Computed values

crystal	symmetry	case	functional	remark	substitution energy [eV]
Y5Ge3	P63/mcm	tin atom occupying a germanium lattice site, 1 in 12	PBEsol	-	0.29
ZnRhHf4	P4/mmm	niobium atom occupying a hafnium lattice site (13-fold site), 1 in 16	r2SCAN	-	0.57
AuAg3Se2	R32	lead atom occupying a silver lattice site, 1 in 12	r2SCAN	-	0.43
HfGe3O8	C2/m	In substituting for Ge (site 2 of 2), 1 in 9	r2SCAN	-	2.18
BiCuMg14	P-6m2	manganese atom occupying a magnesium lattice site (next to 12 Mg), 1 in 28	AM05	doubtful: it includes the strain energy of another functional's geometry	0.93
Ga2CuLaMg	I-4m2	cadmium atom occupying a magnesium lattice site, 1 in 5	r2SCAN	-	-0.04
Zn4CdO5	I-4m2	mercury atom occupying a zinc lattice site (site 1 of 2), 1 in 20	r2SCAN+rVV10	-	2.96
Zn3NiZr	P-1	aluminum atom occupying a zinc lattice site (6-fold site), 1 in 18	HSE06	-	-0.51
α-tungstia	P4/ncc	hafnium atom occupying a tungsten lattice site, 1 in 8	PBEsol	doubtful	0.20
PdV7	I4/mmm	nickel atom occupying a palladium lattice site, 1 in 4	PBEsol	-	0.26
Ga3In4As7	Cm	lead atom occupying an indium lattice site (site 3 of 4), 1 in 12	LDA	doubtful: it includes the strain energy of another functional's geometry	1.12
InCu4Pd	F-43m	magnesium atom occupying an indium lattice site, 1 in 4	HSE06	-	-0.24
barium yttrium oxide	Fd-3m	rubidium atom occupying a barium lattice site, 1 in 8	r2SCAN	-	4.95
Ti5MgN6	C2/m	tin atom occupying a titanium lattice site (site 1 of 3), 1 in 15	r2SCAN	-	6.43
Ge2AlTaO6	-	bismuth atom occupying a germanium lattice site in a sheet, 1 in 6	LDA	doubtful: it includes the strain energy of another functional's geometry	2.17
Tl2ReBr6	C2/m	Te substituting for Br (site 1 of 2), 1 in 24	OFR2	not the ground state; doubtful: it includes the strain energy of another functional's geometry	1.74